First-principles data

crystalline V3AlN4 on top of a-Al2O3, with 4.5 O/nm² at the interface
functional: r²SCAN with HSE06 band edges
remark: a learned potential made the glass; doubtful
EF − Ev at the interface: 2.836 eV